DFT results

PBEsol gives Ca2Ge [P63/mmc] (at 2 GPa) a density of states within about 0.2 eV of the Fermi energy of 0.086 states/eV per atom. PBE gives MnAu$_3$B$_2$C$_2$ [P$\bar{6}$m2] (cell parameters taken from MnRh$_3$B$_2$C$_2$) a density of states within about 0.2 eV of the Fermi energy of 0.353 states/eV per atom, a near-E$_F$ spin polarization of -27.41 % and a largest atomic spin magnetic moment of 1.194 μB.